Computed values

[DFT-r2SCAN] amorphous Ga-Zn oxide (Ga:Zn = 5:1), O atom (bonded to 3 Ga; 3.92 Å from the defect) at interstitial H (charge +1; as a hydroxyl; nearest metals Ga at 2.3 Å, Ga at 2.4 Å, Ga at 2.7 Å, Ga at 2.9 Å and Ga at 3.0 Å) (remark: such values missed their lab check; a learned potential made the glass): ¹⁷O QCC (C_Q) = 4.57 MHz, quadrupolar asymmetry = 0.53
[r2SCAN+rVV10//rev-vdW-DF2] the reaction HCOOH* → HCOO* + H* on Mo(321) precovered with 3.0 (CH3)3CN per nm², 1.67 nm² cell (remark: the same calculation in rev-vdW-DF2 missed its lab check on clean surfaces' barriers; the layer rearranges into a higher form than its reference, and a lower one may exist; the layer has a lower arrangement that the search missed; counts from the reactant's rearranged layer; the search may have missed a lower arrangement of the layer): reverse activation barrier from the separately adsorbed products = 2.21 eV
[rev-vdW-DF2//r2SCAN+rVV10] five-coordinate site of α-AlF₃(011̄2), ligand transfer F* + AlCl(CH3)2 → Cl* + AlF(CH3)2, which hands Cl to a top Al atom (originally bonded to 5 F; already with 1 Cl in place of as many F), surface unit cell of 1.92 nm² (remark: r2SCAN+rVV10 missed its lab check on barriers; a lower path may exist; a more strongly bound state lies off this path; other bonds change too; the ligand ends on another atom; the products lie above the transition state; the saddle covers only part of the step; the saddle may be that of another motion): highest overall barrier between any state and a later state, with the desorption step counted = 1.81 eV
[HSE06 (partly with r2SCAN force constants) + T-matrix and Boltzmann transport] monoclinic ZrO₂, iron at an interstitial site, q = +3, S = 3/2, without phonon–carrier scattering, n_def = 1×10²⁰ cm⁻³ (remark: the same calculation in r2SCAN missed its lab check on dopants that give free carriers; the defect's scattering is probably a little low; leaves out scattering by the defect's spin or reorientation; the host's anharmonic force constants fit less well than usual): mean phonon-defect scattering rate τ⁻¹ at a frequency of 1.5 THz = 4.6 ns⁻¹, mean phonon-defect scattering rate τ⁻¹ at a frequency of 2 THz = 13 ns⁻¹, mean phonon-defect scattering rate τ⁻¹ at a frequency of 3 THz = 82 ns⁻¹, mean phonon-defect scattering rate τ⁻¹ at a frequency of 4 THz = 130 ns⁻¹, mean phonon-defect scattering rate τ⁻¹ at a frequency of 6 THz = 180 ns⁻¹, mean phonon-defect scattering rate τ⁻¹ at a frequency of 8 THz = 170 ns⁻¹
[HSE06 on r2SCAN geometries] amorphous oxide of In and Zn in the atomic ratio 1:3, Zn atom (bonded to 4 O; 3.64 Å from the defect) at an O vacancy (charge +2; the missing O was bonded to 4 Zn; nearest metals Zn at 1.9 Å, Zn at 2.1 Å, Zn at 2.4 Å, Zn at 2.9 Å and Zn at 2.9 Å) (remark: such values missed their lab check; a learned potential made the glass): ⁶⁷Zn NQCC (C_Q) = -20.2 MHz
[r2SCAN ΔSCF on HSE06 geometries] Si₃N₄/Al₀.₂₅Ga₀.₇₅N (polar faces), N atom (bonded to 2 Si at 1.72 to 1.76 Å and 1 Ga at 1.97 Å; 0.0 Å from the defect's centre; 1.3 Å into the amorphous Si3N4 from the interface at the metal face (0001) of Al0.25Ga0.75N) at an N dangling bond (backed by two Si and one Ga) (charge +1; 1.3 Å into the amorphous Si3N4 from the interface at the metal face (0001) of Al0.25Ga0.75N) in a stack (remark: atoms' shifts narrowly missed their lab check; one small model of the interface; includes a wider rearrangement of the stack): N 1s core-level shift (CLS) referenced to the same atom in the defect-free cell = -1.04 eV
[DFT-PBEsol] antipolar orthorhombic (Pbca) HfO2 with Al on 12.5% of the cation sites and compensating vacancies on 3.12% of the O sites, clamped to the polar phase's (111) plane at +2% biaxial strain, in its own lowest orientation, one quasi-random Hf28Al4O62 cell (remark: not checked against measurements): smallest pseudocubic lattice constant = 4.996 Å, length of the middle pseudocubic axis = 5.081 Å, long-axis lattice parameter of the pseudocubic cell = 5.219 Å
[r2SCAN ΔSCF on r2SCAN+rVV10 geometries] amorphous InGaZnO₄ surface at a coverage of 6.9 OH per nm², Hf atom (in Cl2HHfO; bonded to O and 2 Cl, and to 3 O of the surface) of the adsorbed product of the step O-HfCl3* + H2O → O-HfCl2(OH)* + HCl (earlier: HfCl4 binds at O-H and loses Cl as HCl), coverage = 0.86/nm2 (remark: its lab check passed, but had no case like this; one small patch, and a learned potential made the glass; the surface is metastable, as it has a lower form; its calibration, in a metal, may not carry over; the product may have lower forms; less sure for a transition metal in a compound): Hf 4f7/2 core ionization energy (relative to the vacuum level of the surface with no adsorbate, calibrated using one experimental peak) = 21.12 eV
[LAK on r2SCAN geometries] a-In–Ga–Zn–O with cation ratio In:Ga:Zn = 3:1:1, In atom (neighbours O at 2.11, 2.16, 2.17, 2.17, 2.22 and 2.35 Å; nearest metal Zn at 2.95 Å; 3.39 Å from the defect) at an O vacancy with one H 2.4 Å away (charge 0; as H on metal; the missing O was bonded to 3 In and 1 Ga; the metals nearest to the vacant site are Ga at 1.6 Å, In at 2.3 Å, In at 2.5 Å, In at 3.6 Å and Ga at 3.8 Å) (remark: a learned potential made the glass; it may ionize in a larger cell; this form is never the stable one in HSE06): s-orbital spin population in the atom's PAW sphere = 0.003 electrons, p-orbital spin population in the atom's PAW sphere = 0.004 electrons, net spin of d character in the atom's projector augmented-wave sphere = 0.001 electrons
[r2SCAN on HSE06 geometries] wurtzite AlN [P6₃mc], nitrogen–nitrogen defect pair (Nᵢ–Nᵢ), charge -1, spin 1/2, about C1 symmetry, nucleus: N with 2 N at 1.33 to 1.43 Å and 2 Al at 1.80 to 2.04 Å, part of the defect, 1.33 Å from the atom with the most spin (remark: in a test radical the isotropic part was over 25% off the all-electron value): ¹⁴N isotropic hyperfine coupling constant = 10.1 MHz, dipolar hyperfine coupling T of ¹⁴N (A∥ = A_iso + 2T) = 12.3 MHz
[ωB97X-D3(BJ)] the reactant complex of the gas-phase insertion ScCp2Cl + SiH2 → Sc(SiH2Cl)Cp2, singlet: Sc–Cl separation for the bond that undergoes scission in the reaction = 2.33 Å, Mayer bond order (MBO) of the Sc–Cl bond cleaved during the reaction = 1.04, d(Sc–Si) for the bond formed by the reaction = 2.65 Å, MBO(Sc–Si) for the bond formed during the reaction = 0.80, d(Si–Cl) for the bond formed by the reaction = 4.06 Å, MBO(Si–Cl) for the bond formed during the reaction = 0.00
[DFT-r2SCAN] amorphous In-Zn oxide (In:Zn = 2:1), O atom (bonded to 3 In; 2.93 Å from the defect) at an O vacancy holding one H (charge +1; as H on metal; the missing O was bonded to 2 In and 2 Zn; nearest metals Zn at 1.8 Å, Zn at 2.0 Å, In at 2.1 Å, In at 3.0 Å and In at 3.7 Å) (remark: not checked against measurements; a learned potential made the glass; includes a lasting rearrangement of the glass; without the cell's charged background, about 0.2 eV higher per unit of positive charge; with the core hole its sign may differ): initial-state oxygen 1s core-electron binding energy minus its mean value in the film without defects = 0.17 eV, defect-induced initial-state shift in the O 1s binding energy of the same atom = -0.04 eV